Computed values

r²SCAN + T-matrix and Boltzmann transport run on c-BN, substitutional Fe impurity at the B site (Fe_{B}), q = -1, S = 4/2, without phonon–carrier scattering, n_def = 1×10²⁰ cm⁻³ (remark: this method missed its lab check on dopants that give free carriers; leaves out scattering by the defect's spin or reorientation) finished: lattice thermal conductivity at 300 K with defect scattering from the mass difference only = 379 W m⁻¹ K⁻¹
HSE06 (partly with r²SCAN force constants) + T-matrix and Boltzmann transport run on ZnInGaO4 in R3m, Br on O's site, ordered model, (1 Ga + 3 Zn)-coordinated O site, charge +1, no free-carrier scattering, 1e20 defects/cm³, averaged over directions (remark: the same calculation in r2SCAN missed its lab check on dopants that give free carriers; the real, disordered material conducts heat much less well) finished: lattice thermal conductivity at 300 K with defect scattering from the mass difference only = 22.7 W m⁻¹ K⁻¹
r²SCAN + T-matrix and Boltzmann transport run on wurtzite GaN in P63mc, Ce on Ga's site, charge +1, no free-carrier scattering, 1e20 defects/cm³, averaged over directions (remark: this method missed its lab check on dopants that give free carriers) finished: lattice thermal conductivity at 300 K with defect scattering from the mass difference only = 143 W m⁻¹ K⁻¹
PBEsol (partly with r²SCAN force constants) + T-matrix and Boltzmann transport run on wurtzite ZnO, substitutional Pt impurity at the Zn site (Pt_{Zn}), charge -1, 1 unpaired electron, off-site Pt, no free-carrier scattering, 1×10²⁰ cm⁻³, direction-averaged (remark: the same calculation in r2SCAN missed its lab check on dopants that give free carriers; leaves out scattering by the defect's spin or reorientation) finished: lattice thermal conductivity at 300 K with defect scattering from the mass difference only = 29.6 W m⁻¹ K⁻¹
r²SCAN + T-matrix and Boltzmann transport run on GaSb-I, substitutional Ta impurity at the Ga site (Ta_{Ga}), neutral defect with 2 unpaired electrons, concentration 1 × 10²⁰ cm⁻³ (remark: this method missed its lab check; leaves out scattering by the defect's spin or reorientation) finished: phonon thermal conductivity kph at 300 K for a Casimir length of 20 nm = 3.64 W m⁻¹ K⁻¹, phonon thermal conductivity kph at 300 K for a Casimir length of 100 nm = 7.21 W m⁻¹ K⁻¹, phonon thermal conductivity kph at 300 K for a Casimir length of 1000 nm = 12.8 W m⁻¹ K⁻¹
PBEsol (partly with r²SCAN force constants) + T-matrix and Boltzmann transport run on ZnTe in F-43m, H on Te's site, charge +1, H relaxed off the site, like an interstitial beside a vacancy, no free-carrier scattering (remark: the same calculation in r2SCAN missed its lab check on dopants that give free carriers; the defect's scattering is probably a little low) finished: lattice thermal conductivity at 300 K for a defect concentration of 1 × 10¹⁷ cm⁻³ = 21.5 W m⁻¹ K⁻¹, κph (T = 300 K, n_def = 1 × 10¹⁸ cm⁻³) = 20.7 W m⁻¹ K⁻¹, phononic thermal conductivity at 300 K with 1 × 10¹⁹ defects per cubic centimetre = 15.7 W m⁻¹ K⁻¹, κ_latt(300 K) at a defect concentration of 1×10²⁰ cm⁻³ = 6.98 W m⁻¹ K⁻¹, lattice thermal conductivity at 300 K for a defect concentration of 1 × 10²¹ cm⁻³ = 2.34 W m⁻¹ K⁻¹
r²SCAN + T-matrix and Boltzmann transport run on corundum-type Ga₂O₃, F at an interstitial site (Fᵢ), -1 charge state, 1 × 10²⁰ defects per cm³, excluding scattering by free carriers, isotropic average (remark: this method missed its lab check on dopants that give free carriers; the defect's scattering is probably a little low) finished: LTC at 300 K with the defect modelled as massless and altering only the interatomic force constants = 15.4 W m⁻¹ K⁻¹
HSE06 (partly with r²SCAN force constants) + T-matrix and Boltzmann transport run on m-HfO₂, As at an interstitial site (Asᵢ), q = +3, w/o free-carrier scattering, directional avg. (remark: the same calculation in r2SCAN missed its lab check on dopants that give free carriers; the defect's scattering is probably a little low; the host's anharmonic force constants fit less well than usual) finished: lattice thermal conductivity at 300 K for a defect concentration of 1 × 10¹⁷ cm⁻³ = 13.0 W m⁻¹ K⁻¹, κph (T = 300 K, n_def = 1 × 10¹⁸ cm⁻³) = 13.0 W m⁻¹ K⁻¹, phononic thermal conductivity at 300 K with 1 × 10¹⁹ defects per cubic centimetre = 12.5 W m⁻¹ K⁻¹, κ_latt(300 K) at a defect concentration of 1×10²⁰ cm⁻³ = 9.52 W m⁻¹ K⁻¹, lattice thermal conductivity at 300 K for a defect concentration of 1 × 10²¹ cm⁻³ = 4.78 W m⁻¹ K⁻¹